Computed values

Formula & Case & Theory & Remark & Result \\
\hline
free-standing ZrO2 slab (parent phase: tetragonal P42/nmc, orientation: (100), cation layers: 8) & indexed on a 3.6 × 3.6 × 5.2 Å cell, with 1 × (3 O replaced by 2 N) on each face per 37 Å² cell & LDA on r2SCAN+rVV10 geometries & not checked against measurements; it may have no barrier to the lower form; only metastable & surface energy (mean of both faces, relative to the crystal and free NH3 and H2O at 0 K) 3.6 J/m2; energy relative to the bulk monoclinic (P21/c) phase and free NH3 and H2O at 0 K 1093.7 meV per cation; magnitude of the difference between its faces' vacuum levels 0.00 eV \\
freestanding (011)-oriented monoclinic HfO2 (P21/c) thin film with a thickness of 8 cation layers & with 1 H2O taken up on each face per 37 Å² cell & r2SCAN on r2SCAN+rVV10 geometries & the same calculation in r2SCAN+rVV10 missed its lab check & surface energy (mean of both faces, relative to the crystal and free H2O at 0 K) 0.7 J/m2; energy change from the bare film (per H2O taken up, negative if favorable) -2.357 eV \\
a free-standing (001) film of 6 cation layers cut from tetragonal (P42/nmc) Hf0.5Zr0.5O2 & indexed on a 3.6 × 3.6 × 5.2 Å cell, Hf and Zr in alternate planes, at +1.5% biaxial strain, bare, held to its symmetry & r2SCAN+rVV10 & not checked against measurements; keeps its phase only while its symmetry is held & surface energy (mean of both faces, relative to the equally strained crystal) 1.7 J/m2; energy relative to the bulk monoclinic (P21/c) phase without strain 590.0 meV per cation; energy above the lowest structure found for this film 64 meV per cation; magnitude of the difference between its faces' vacuum levels 0.00 eV \\